DFT results

wurtzite GaN (P63mc), B on Ga's site next to Mn on Ga's site, charge 0, spin 2, about C1 symmetry, nucleus: Ga with 4 N at 1.93 to 1.96 Å, 3.28 Å from the atom with the most spin by HSE06 -> nuclear quadrupole coupling constant (NQCC) of gallium-69 2.12 MHz, η 0.60, Voronoi spin population of the atom 0.011 electrons, net s-electron spin within the atom's projector augmented-wave sphere 0.003 electrons, p-projected spin magnetization within the atom's PAW sphere 0.005 electrons, d-projected spin magnetization within the atom's PAW sphere 0.002 electrons